Computed values

compound & space group & case & functional & remark & result \\
\hline
BiBr$_6$KNa$_2$ & R3, #146 & K$_{i}^{0}$ defect, calculated in a cell of 30 atoms & DFT (LDA) & - & total spin magnetic moment of the cell 0.989 Bohr magnetons; maximum local spin moment 0.388 Bohr magnetons \\
In$_4$IrPtSc$_2$ & Amm2, #38 & Vac$_{Sc}^{0}$ defect (next to 2 Ir), calculated in a cell of 24 atoms & DFT-r2SCAN & - & greatest distance moved by any host atom 0.362 Å \\
CHf$_2$Mg & P6$_3$/mmc, #194 & Cd$_{Mg}$ defect, 1 in every 8 substituted & DFT-r2SCAN & - & electronic density of states near the Fermi level (within about 0.4 eV) 0.575 states/eV per atom \\
Al$_4$Ni$_2$TiZn & I4/mmm, #139 & Mo$_{Ti}$ defect, 1 in every 4 substituted & r²SCAN+SOC & - & electronic density of states near the Fermi level (within about 0.4 eV) 0.331 states/eV per atom \\
Bi$_2$LuO$_8$Y & C2, #5 & - & DFT-PBEsol & - & formation enthalpy -2.1 eV per atom \\
NiRh$_2$Se$_6$ & P-1, #2 & - & DFT-PBEsol & - & cell parameter a 3.679 Å; b-axis lattice constant 4.871 Å; lattice parameter c 9.347 Å; mass per unit volume 7.465 g/cm³; average nearest-neighbor distance 2.423 Å; mean nearest-neighbour (NN) distance of nickel for a coordination number of 6 2.414 Å \\
SrAgIn2 & Cmcm & neutral In-on-Sr antisite, 32-atom cell & DFT-PBEsol & - & electronic density of states near the Fermi level (within about 0.4 eV) 0.396 states/eV per atom \\
Fe$_{11}$Ge$_5$ & Pm-3m, #221 & Vac$_{Ge}^{0}$ defect (site 1 of 3), calculated in a cell of 32 atoms & DFT-PBEsol & - & electronic density of states near the Fermi level (within about 0.4 eV) 1.042 states/eV per atom; spin polarization P close to the Fermi level -10.77 %; total spin magnetic moment of the cell 33.51 Bohr magnetons; maximum local spin moment 2.576 Bohr magnetons \\
CdLi$_4$N$_2$ & C2/m, #12 & - & DFT (LDA) & - & computed E$_{gap}$ 0.6 eV \\
C$_2$HfN$_5$Zr$_6$ & Imm2, #44 & B$_{C}$ defect (next to 2 Hf and 4 Zr), 1 in every 4 substituted & DFT-HSE06 & - & electronic density of states near the Fermi level (within about 0.4 eV) 0.230 states/eV per atom \\
YBiO3 & R3c & Sb substituting for Bi, 1 in 6 & DFT-r2SCAN & - & substitution energy 0.0 eV \\
GeSnTe$_2$ & R3m, #160 & - & HSE12s & - & computed direct gap E$_g$,dir 1.282 eV \\
Al$_5$Co$_4$Pt & P4/mmm, #123 & Co$_{Al}^{0}$ defect (site 3 of 3), calculated in a cell of 40 atoms & SOGGA & - & electronic density of states near the Fermi level (within about 0.4 eV) 0.550 states/eV per atom; spin polarization P close to the Fermi level -12.62 %; total spin magnetic moment of the cell 3.619 Bohr magnetons; maximum local spin moment 1.660 Bohr magnetons \\
In3Ga3P5As & Pm & Sn substituting for Ga (site 1 of 3), 1 in 6 & DFT (LDA) & doubtful: it includes the strain energy of another functional's geometry & substitution energy 1.1 eV \\
GeSbV$_6$ & Pm-3, #200 & Si$_{Sb}$ defect, 1 in every 4 substituted & r²SCAN+SOC & - & electronic density of states near the Fermi level (within about 0.4 eV) 1.066 states/eV per atom \\
V4SnC2Se & P-6m2 & - & DFT-PBEsol & without LO-TO splitting & highest optical phonon frequency at Γ 685 1/cm \\